First-principles data

Task: estimate the RPBE-D3//r²SCAN+rVV10 result for Si2H6 on the 2×1 Si(100) surface, each dimer half OH- and half H-terminated, with the OH ends all on one side of the row (coverage 0.85 per nm², reacted: split into SiH3 (on Si) and SiOH4 (with OH from the surface, unbound), 1 Si-Si bond opened) (remark: not checked against measurements; other products may be lower).
Answer: ΔE_ads, reactive, from the gas phase (exothermic < 0) -0.73 eV

Task: estimate the r²SCAN+rVV10 result for SiH2(NEt2)2 adsorbed on dried amorphous SiO2, with strained, exposed Si and 1.4 free OH per nm² (coverage 0.69 per nm², reacted: split into SiC4H12N (on O) and C4H10N (on Si), 1 Si-N bond opened) (remark: this method missed its lab check; one small patch, and a learned potential made the glass; the surface is metastable, as it has a lower form; other products may be lower).
Answer: ΔE_ads, reactive, from the gas phase (exothermic < 0) -3.87 eV

Task: estimate the ωB97M-V//r²SCAN+rVV10 result for acetylacetone (enol) adsorbed on hydroxylated monoclinic HfO2(001), with 7.6 bridging OH per nm² (coverage 0.95 per nm², reacted: split into C5H7O2 (on Hf) and H (on O), 1 O-H bond opened) (remark: not checked against measurements; other products may be lower).
Answer: ΔE_ads, reactive, from the gas phase (exothermic < 0) -1.51 eV

Q: What does ωB97M-V//r²SCAN+rVV10 give for GaMe3 adsorbed on hydroxylated wurtzite ZnO(0001), with 5.6 bridging OH per nm² (coverage 0.92 per nm², reacted: split into GaC2H6 (on O) and CH3 (on Zn), 1 Ga-C bond opened) (remark: not checked against measurements; the slab has an unscreened polarization field; other products may be lower)?
A: The ΔE_ads, reactive, from the gas phase (exothermic < 0) is -2.13 eV.